Simulation summary

[r2SCAN] Sc2TiAlO [P4/mmm]: d ln M/d ln V = 1.97, bulk modulus (K) = 114 GPa
[r2SCAN+rVV10] CuIn2AsSe2 [I-4m2]: wavelength of the reflectance dip = 660 nm, R_min at the reflectivity dip = 29 %
[r2SCAN] Ag6In5Ga [Immm]: plasma frequency = 8.08 eV, square root of the mean-square Fermi velocity = 12.7 ×10⁵ m/s, ρλ = 10.0 ×10⁻¹⁶ Ω m², lowest free-carrier plasma energy = 7.37 eV, max. plasma freq. = 8.54 eV, resistivity–mean free path product along the best axis = 8.95 ×10⁻¹⁶ Ω m²
[r2SCAN+rVV10] La3Au2Sb3 [P6_3/mmc]: La 5d contribution to N(EF) in states per eV per La atom = 0.13, La 4f contribution to N(EF) in states per eV per La atom = 0.012, Au 5d contribution to N(EF) in states per eV per Au atom = 0.016, Sb 5s contribution to N(EF) in states per eV per Sb atom = 0.003, Sb 5p contribution to N(EF) in states per eV per Sb atom = 0.019
[r2SCAN] Ce3Cu3Sb4 [I-43d]: size of the Sb NMR quadrupolar coupling CQ = 236 MHz, highest-frequency Sb NQR line = 70.8 MHz
[r2SCAN+rVV10] La2MgN [R3m]: incompressibility = 44 GPa
[r2SCAN] Ta14NbRu [Cmmm]: Ta 5d contribution to N(EF) in states per eV per Ta atom = 0.91, Nb 4d contribution to N(EF) in states per eV per Nb atom = 1.04, Ru 4d contribution to N(EF) in states per eV per Ru atom = 0.40
[r2SCAN] MnAu4Al2 [I4/mmm]: plasma frequency = 5.97 eV, square root of the mean-square Fermi velocity = 8.93 ×10⁵ m/s, ρλ = 12.9 ×10⁻¹⁶ Ω m², lowest free-carrier plasma energy = 5.78 eV, max. plasma freq. = 6.33 eV, resistivity–mean free path product along the best axis = 11.3 ×10⁻¹⁶ Ω m²